mBEEF predicts that In4Al2Sb3As3 (space group P3m1, #156) has an enthalpy of formation of -0.28 eV/atom. r²SCAN+D3(BJ)-ATM gives C10H8Cl2AgI2N2 (space group P-1, #2) an enthalpy of formation of -0.09 eV/atom. PET-MAD-S 1.6+D3(BJ) (machine-learned potential) gives CF5NS2 (space group P-1, #2) an enthalpy of formation of -1.10 eV/atom. MACE-MPA-0 (machine-learned potential) predicts that Sc3MnPd4 (space group P4/mmm, #123) has an enthalpy of formation of -0.61 eV/atom. DFT (r2SCAN) predicts that TaMo2S4 (space group C2/m) has an enthalpy of formation of -0.84 eV/atom. SevenNet-0 (machine-learned potential) gives ordered Hf0.2Ti0.8W (space group P4/mmm, #123) an enthalpy of formation of -0.17 eV/atom. PET-OMat-S (machine-learned potential) gives Ca2GeSb2 (space group Cmc21, #36) an enthalpy of formation of -0.64 eV/atom. rSCAN predicts that CsNa2As (space group Pmmn, #59) (remark: doubtful: it includes the strain energy of another functional's geometry) has an enthalpy of formation of -0.48 eV/atom. MS-B86bl gives Sb2S2Se (space group Immm, #71) an enthalpy of formation of -0.10 eV/atom. r²SCAN+D4 predicts that C12H10O2 (space group P21/c) has an enthalpy of formation of -0.01 eV/atom. DFT (r2SCAN) gives Ti6Ga2O (space group Fm-3m, #225) an enthalpy of formation of -0.96 eV/atom. SevenNet-0 (machine-learned potential) gives Ni4Sn3Bi (space group Cm, #8) an enthalpy of formation of -0.20 eV/atom.